According to r2SCAN+rVV10, SiH2(NHtBu)2 adsorbed on dried amorphous SiO2, with strained, exposed Si and 1.4 free OH per nm² (adsorbed as the whole molecule, 0.69 per square nanometre) (remark: one small patch, and a learned potential made the glass; the surface is metastable, as it has a lower form) has a deformation energy of the substrate of 1.24 eV, an adsorbate contribution to the deformation energy of 0.65 eV, an adsorbate-surface interaction energy relative to the deformed fragments of -3.82 eV and a non-local van der Waals contribution to the adsorption energy of -0.62 eV.